compound & case & theory & remark & result \\
\hline
Si substituting for Al at the coincidence interface of RhAl(110) with O-terminated α-quartz SiO2(0001) & substituting for Al 0.8 Å from the interface plane, one solute atom per 1.25 nm², matched at 10:6 surface cells, rotated by 0°, SiO2 strained by 0.9% and -1.1% & r2SCAN & not checked against measurements; an idealized interface, with no sites tried inside the SiO2; the partner has distorted & impurity segregation energy with respect to a substitutional lattice site in bulk RhAl (negative if bound) -0.78 eV \\
Mo_Al at the Σ3 (112)[1$\bar{1}$0] STGB in CsCl-type RhAl & one solute atom per 0.87 nm² & RPBE & not checked against measurements & solute segregation energy to the energetically preferred site from a substitutional site in bulk RhAl (negative if bound) -0.59 eV \\